First-principles data

According to r2SCAN meta-GGA, monoclinic UPa2K3N6 (space group C2/m) has an energy above hull of 0.0 meV/atom, a cohesive energy of 5.48 eV/atom, a density of 7.05 g/cm³ and a formation energy with spin-orbit coupling of -1.383 eV/atom.

According to r2SCAN+rVV10, monoclinic Ce4N2Te2Se (space group C2/m) has a mean Bader charge (Ce) of 1.76 e, a mean Bader charge (N) of -1.62 e, a mean Bader charge (Te) of -1.24 e and a mean Bader charge (Se) of -1.30 e.

According to r2SCAN+U+rVV10, tetragonal WK2OCl5 (space group I4mm) has a field gradient Vzz (O) of -5.91 ×10²¹ V/m², a field gradient's asymmetry (O) of 0.00, a quadrupole coupling size (O) of 3.66 MHz and a highest NQR line (O) of 1.10 MHz.

At the r2SCAN meta-GGA level, SrCoAgP (space group P4/nmm) shows a plasma frequency of 3.73 eV, a rms Fermi velocity of 5.06 ×10⁵ m/s, a resistivity times mean free path of 20.2 ×10⁻¹⁶ Ω m², a lowest plasma frequency of 1.04 eV, a highest plasma frequency of 4.51 eV and a resistivity times mean free path along best axis of 14.1 ×10⁻¹⁶ Ω m².

According to r2SCAN+rVV10, monoclinic CeBr2Cl6 (space group C2/c) has a volume of 32 Å³/atom.

At the r2SCAN+rVV10 shifted to the HSE06 gap level, monoclinic NpTl3Rb2S6 (space group C2/m) shows a refractive index at 589 nm (along b) of 2.95, a refractive index at 589 nm (at 12° from a) of 3.08 and a refractive index at 589 nm (at 32° from c) of 3.70.

At the r2SCAN meta-GGA level, orthorhombic Zn2Ni (space group Pnma) shows a wavelength (dip in reflectance) of 450 nm and a reflectance (dip in reflectance) of 44 %.

According to r2SCAN meta-GGA, tetragonal AlFe2 (space group I4/mmm) has an interband ε2 (0.5 eV) of 26, an interband ε2 (0.75 eV) of 32, an interband ε2 (1 eV) of 22, an interband ε2 (1.25 eV) of 17, an interband ε2 (1.5 eV) of 16 and an interband ε2 (2 eV) of 14.